compound	symmetry	system	theory	result
B₈O	Pm, #6	-	r²SCAN	average on-site harmonic force constant for boron 397 N/m; average on-site harmonic force constant for oxygen 475 N/m
CaRu2Ge2	I4/mmm	-	r²SCAN	root mean square atomic displacement (Ca, ∥ c, 298 K) 0.096 angstrom; rms displacement of Ca perpendicular to c at 298 K 0.098 angstrom; root mean square atomic displacement (Ru, ∥ c, 298 K) 0.073 angstrom; rms displacement of Ru perpendicular to c at 298 K 0.064 angstrom; root mean square atomic displacement (Ge, ∥ c, 298 K) 0.079 angstrom; rms displacement of Ge perpendicular to c at 298 K 0.068 angstrom
SrMg5Sb4	P-3m1	at 300 K	r²SCAN+rVV10	κ_L along a 1.5 W/m·K; phonon thermal conductivity along b 1.5 W/m·K; κ_L,c 1.6 W/m·K
MoFeGe	F4̄3m, #216	for T = 300 K	r²SCAN	ω at 50% κ_ph accumulation (100 nm grains) 151 cm-1; ω at 90% κ_ph accumulation (100 nm grains) 233 cm-1